DFT results

Task: estimate the LAK on r2SCAN geometries result for a Ga atom (bonded to 4 O; 2.82 Å from the defect) at interstitial H (charge -1; as a hydroxyl; nearest metals Ga at 2.3 Å, Ga at 2.8 Å, Ga at 2.8 Å, Ga at 2.8 Å and Ga at 3.2 Å) in amorphous In-Ga-O with In:Ga = 1:5 (remark: such values missed their lab check; a learned potential made the glass; the structure isn't a minimum in HSE06; metals trap two of the electrons, and in HSE06 such forms are almost never as stable as charge +1; the sign means little, as η is near 1).
Answer: nuclear quadrupole coupling constant C_Q of ⁷¹Ga -14.4 MHz

Task: estimate the r2SCAN result for a Ga atom (neighbours O at 1.86, 1.87 and 1.88 Å; H at 1.57 Å; nearest metal Zn at 3.15 Å; 1.57 Å from the defect) at an O vacancy with one H 3.5 Å away (charge -1; as H on metal; the missing O was bonded to 1 Ga and 3 Zn; the metals nearest to the vacant site are Zn at 1.5 Å, Ga at 1.7 Å, Zn at 2.0 Å, In at 3.3 Å and Ga at 3.5 Å) in In-Ga-Zn oxide (amorphous, 3:2:1 metal atomic ratio) (remark: such values missed their lab check; a learned potential made the glass; metals trap two of the electrons, and in HSE06 such forms are almost never as stable as charge +1).
Answer: nuclear quadrupole coupling constant C_Q of ⁷¹Ga -14.8 MHz and asymmetry parameter of the nuclear quadrupole interaction 0.77

Q: What does LAK on r2SCAN geometries give for a Ga atom (bonded to 4 O; 3.07 Å from the defect) at an O vacancy (charge 0; the missing O was bonded to 3 Ga; nearest metals Ga at 1.7 Å, Ga at 1.7 Å, Ga at 2.1 Å, Ga at 3.1 Å and Ga at 3.2 Å) in glassy Ga₂O₃ (remark: such values missed their lab check; a learned potential made the glass; the sign means little, as η is near 1)?
A: The nuclear quadrupole coupling constant C_Q of ⁷¹Ga is 20.9 MHz.

Q: What does r2SCAN give for a Ga atom (bonded to 5 O at 1.87 to 2.16 Å) in amorphous Ga-Zn-O with Ga:Zn = 5:1 (defect-free quenched configuration #4) (remark: such values missed their lab check; a learned potential made the glass)?
A: The nuclear quadrupole coupling constant C_Q of ⁷¹Ga is -17.1 MHz and the asymmetry parameter of the nuclear quadrupole interaction is 0.68.